1. aqueous PAA + HF oxidation of the Ge–Si bond of Ge(OH)₃–SiH₃, a SiGe cluster model, 3 further explicit waters, etchant at 1 mol/L, its parts already together, multistep oxidation: r²SCAN-D4/SMD//B3LYP-D4 (remark: this method missed its lab check; no saddle was found, so a constrained structure stands in for it) Gibbs energy of the fifth transition state relative to the separated reactants (Si-O forms, 25 °C) -5.4 kJ/mol, Gibbs energy of the seventh transition state relative to the separated reactants (Si-F breaks and H transfer, 25 °C) 29.7 kJ/mol